According to PBE, the (110) intermetallic RuNiAl3 surface (I4mm) (6.5 Å film) has a work function of 4.6 eV.
According to r2SCAN, the (11-20) α-CTa2 surface (4.6 Å film) has a work function of 3.7 eV.
At the PBEsol level, the (100) intermetallic PtNi5 surface (C2/m) (18.4 Å film) shows a work function of 5.2 eV.
At the LDA level, a (001)-oriented surface of yttrium phosphide (YP) (Fm-3m) (14.0 Å film) shows a work function of 4.3 eV.
At the r2SCAN+rVV10 level, the (0001) intermetallic W4Cr surface (R-3m) (13.5 Å film) shows a work function of 4.3 eV.
At the rev-vdW-DF2 level, a sheet of MnBi2S2Te2 (R3m) (2 layers) (remark: doubtful) shows a work function of 4.4 eV.
According to PBEsol, a (001)-oriented surface of manganese selenide (MnSe) (Fm-3m) (13.1 Å film) (remark: not the ground state) has a work function of 4.0 eV.
At the WC level, a (110) film of intermetallic CaAu2Cd (about 7 Å thick, with Ag for the outermost Ca) shows a work function of 4.5 eV.